Computed values

[r2SCAN+rVV10] C8H10Cu2F4N4O2 in #14: magnetic moment per atom = 0.0 Bohr magnetons per atom
[r2SCAN+rVV10] Rb3U3NpS8 in R-3m: magnetic moment per atom = 0.8 Bohr magnetons per atom
[r2SCAN+rVV10] KNaCe2S4 in #74: magnetic moment per atom = 0.2 Bohr magnetons per atom
[DFT (r2SCAN)] Ca2N2At in C2/c: magnetic moment per atom = 0.0 Bohr magnetons per atom
[DFT (r2SCAN)] Y6CoPt2 in #14: magnetic moment per atom = 0.0 Bohr magnetons per atom
[DFT (r2SCAN)] Ti4MoPd3 in P4/mmm: magnetic moment per atom = 0.0 Bohr magnetons per atom
[r2SCAN+U] ZnNiGe2O6 in P21/c: magnetic moment per atom = 0.0 Bohr magnetons per atom
[r2SCAN+U] CrWO4 in #14: magnetic moment per atom = 0.7 Bohr magnetons per atom
[DFT (r2SCAN)] Mg15Co in #187: magnetic moment per atom = 0.1 Bohr magnetons per atom
[DFT (r2SCAN)] WNiPt6 in I4/mmm: magnetic moment per atom = 0.0 Bohr magnetons per atom
[r2SCAN+U] RaGd2CoO5 in Immm: magnetic moment per atom = 0.0 Bohr magnetons per atom
[DFT (r2SCAN)] CePd2Si2 in #139: magnetic moment per atom = 0.0 Bohr magnetons per atom
[DFT (r2SCAN)] Ti2Mn2Ir2AlSi in #115: magnetic moment per atom = 0.1 Bohr magnetons per atom
[r2SCAN+U] BaCrV2O8 in #164: magnetic moment per atom = 0.0 Bohr magnetons per atom
[DFT (r2SCAN)] La2MnPd3Sb4 in #115: magnetic moment per atom = 0.0 Bohr magnetons per atom
[DFT (r2SCAN)] Ti2RhPd in #139: magnetic moment per atom = 0.0 Bohr magnetons per atom
[r2SCAN+U] LiZnFeF6 in P321: magnetic moment per atom = 0.0 Bohr magnetons per atom
[DFT (r2SCAN)] Ti4Co2Zn5 in #10: magnetic moment per atom = 0.0 Bohr magnetons per atom
[r2SCAN+rVV10] Tl2MnSiSe4 in #121: magnetic moment per atom = 0.0 Bohr magnetons per atom
[DFT (r2SCAN)] Zr3MnSi2 in #62: magnetic moment per atom = 0.0 Bohr magnetons per atom
[r2SCAN+U] Ca2Cu(Te2O4F2)(TeO3)2 in #2: magnetic moment per atom = 0.0 Bohr magnetons per atom
[DFT (r2SCAN)] Cs3IrF7 in P4/mbm: magnetic moment per atom = 0.1 Bohr magnetons per atom
[r2SCAN+U+rVV10] Mn3Sn5Cl16 in #1: magnetic moment per atom = 0.0 Bohr magnetons per atom
[DFT (r2SCAN)] CoRuTe4 in #14: magnetic moment per atom = 0.2 Bohr magnetons per atom
[r2SCAN+rVV10] CsTl2VBr8 in #10: magnetic moment per atom = 0.0 Bohr magnetons per atom
[DFT (r2SCAN)] Mn2Pd6Sn in #2: magnetic moment per atom = 0.0 Bohr magnetons per atom
[r2SCAN+U] Ca2BeMnO5 in #36: magnetic moment per atom = 0.3 Bohr magnetons per atom
[DFT (r2SCAN)] BaSr4Zn in #123: magnetic moment per atom = 0.0 Bohr magnetons per atom
[DFT (r2SCAN)] CeZnTl in P63/mmc: magnetic moment per atom = 0.0 Bohr magnetons per atom
[DFT (r2SCAN)] Y4GaSi3 in #25: magnetic moment per atom = 0.0 Bohr magnetons per atom
[r2SCAN+U] Tl2U3NpO12 in #166: magnetic moment per atom = 0.2 Bohr magnetons per atom
[DFT (r2SCAN)] MgZr2Fe in #123: magnetic moment per atom = 0.1 Bohr magnetons per atom